[DFT-r2SCAN] wurtzite zinc(II) oxide [P6₃mc], P_Zn, charge state +3: distance of the phosphorus atom from its nominal lattice position = 0.03 Å